- HfSeH2 (R-3m), two-dimensional structure, 3 monolayers: r²SCAN+rVV10 directionally averaged hole effective mass (harmonic mean) 0.461 m_0
- NbVMo2 (Fm-3m): HSE06 (remark: doubtful: it includes the strain energy of another functional's geometry) formation energy -0.10 eV atom⁻¹